- TaMn5Al4 (P4/mmm): HSE06 electronic density of states near the Fermi level (within about 0.2 eV) 0.324 states/eV per atom, spin polarization near the Fermi level -4.56 %, maximum spin magnetic moment on a single atom 3.535 μ_B
- (010) Ca2GaSi surface (Amm2), film thickness 13.2 Å: MS-B86bl electronic density of states near the Fermi level (within about 0.2 eV) 0.419 states/eV per atom
- (110) ScZrZn2 surface (P4/mmm), film thickness 11.5 Å: rev-vdW-DF2 electronic density of states near the Fermi level (within about 0.2 eV) 0.885 states/eV per atom
- Mg3RhAg2, (101)-oriented film, about 9 Å thick, orientation given in the ordered crystal's axes, with gold in place of the outermost silver: HSE12s+SOC electronic density of states near the Fermi level (within about 0.2 eV) 0.347 states/eV per atom
- MgY2S3 (P-3m1): MS0 (remark: doubtful) electronic density of states near the Fermi level (within about 0.2 eV) 0.241 states/eV per atom
- (110) FeCo5 surface (P4/mmm), film thickness 5.2 Å: r²SCAN electronic density of states near the Fermi level (within about 0.2 eV) 0.718 states/eV per atom, spin polarization near the Fermi level -60.70 %, maximum spin magnetic moment on a single atom 3.043 μ_B
- NiAu5In4 (C2/m): PBEsol electronic density of states near the Fermi level (within about 0.2 eV) 0.422 states/eV per atom
- (100) PbTe3 surface (P4/nmm), film thickness 11.2 Å: HSE06 electronic density of states near the Fermi level (within about 0.2 eV) 0.237 states/eV per atom
- (100) PtPb2 surface (I4/mcm), film thickness 10.5 Å: AM05 electronic density of states near the Fermi level (within about 0.2 eV) 0.656 states/eV per atom
- V4W3Mn (P4/mmm), (110) surface, 4.2 Å film: PBEsol electronic density of states near the Fermi level (within about 0.2 eV) 1.467 states/eV per atom
- (010) Co3Cu4 surface (Imm2), film thickness 8.9 Å: PBEsol electronic density of states near the Fermi level (within about 0.2 eV) 0.959 states/eV per atom, spin polarization near the Fermi level -65.44 %, maximum spin magnetic moment on a single atom 1.824 μ_B
- ScZr2Zn5 (I4/mmm): PBEsol electronic density of states near the Fermi level (within about 0.2 eV) 0.497 states/eV per atom, isotropic shear modulus μ (Hill approximation) 42.28 GPa, Hill Young's modulus EH 111.6 GPa, elastic tensor component C11 171.4 GPa, elastic tensor component C12 48.94 GPa, elastic tensor component C13 90.44 GPa
- (110) TiNb2Cu surface (P4mm), film thickness 9.2 Å: BEEF-vdW electronic density of states near the Fermi level (within about 0.2 eV) 1.090 states/eV per atom
- (11-20) Ba2Pt6SiAs surface (R-3m), film thickness 10.0 Å: r²SCAN electronic density of states near the Fermi level (within about 0.2 eV) 0.364 states/eV per atom
- kotulskite (PdTe) (P63/mmc), (10-10) surface, 7.2 Å film: SOGGA electronic density of states near the Fermi level (within about 0.2 eV) 0.518 states/eV per atom
- (001) YbNi4As2 surface (P4_2/mnm), film thickness 9.2 Å: PBEsol electronic density of states near the Fermi level (within about 0.2 eV) 1.323 states/eV per atom